Calculated properties

ErNbO4 (erbium niobium oxide) (I-4m2, #119), (001) in-plane biaxial strain of -2%
functional: GGA-PBEsol
a-axis lattice constant: 3.913 Å
cell parameter along the c axis: 11.11 Å
density: 6.328 g cm⁻³
nearest-neighbor distance averaged over all atoms: 1.999 Å
smallest first-neighbour distance of niobium: 1.971 Å
distance from niobium to the furthest atom in its first coordination sphere: 1.982 Å

WMoSeTe$_{3}$ (P3m1), -0.8% (0001) biaxial strain
functional: rev-vdW-DF2
a-axis lattice constant: 3.450 Å
cell parameter along the c axis: 13.86 Å
density: 8.620 g cm⁻³
nearest-neighbor distance averaged over all atoms: 2.670 Å
smallest first-neighbour distance of tellurium: 2.723 Å
distance from tellurium to the furthest atom in its first coordination sphere: 2.726 Å

GaBP2 (R3m), +1.6% biaxial strain in the (0001) plane
functional: GGA-PBE
a-axis lattice constant: 3.602 Å
cell parameter along the c axis: 17.64 Å
density: 3.580 g cm⁻³
nearest-neighbor distance averaged over all atoms: 2.095 Å
smallest first-neighbour distance of gallium: 2.285 Å
distance from gallium to the furthest atom in its first coordination sphere: 2.362 Å

ordered WSe$_{1.5}$Te$_{0.5}$ (P3m1)
functional: PBE+D3(BJ)
a-axis lattice constant: 3.333 Å
cell parameter along the c axis: 13.03 Å
density: 9.699 g cm⁻³
nearest-neighbor distance averaged over all atoms: 2.570 Å
smallest first-neighbour distance of selenium: 2.537 Å
distance from selenium to the furthest atom in its first coordination sphere: 2.547 Å